Simulation summary

crystal & symmetry & case & theory & result \\
\hline
tetragonal Cs2ScCl5 & P4/mmm & Zr-on-Sc substitution, site fraction 1/4 & MACE-MPA-0 (machine-learned potential) & substitutional energy 1.62 eV \\
monoclinic NiTl2PbO6 & C2 & neutral O vacancy defect (site 2 of 3), 30-atom cell, chemical potentials of the pure elements & r2SCAN & formation energy 1.53 eV \\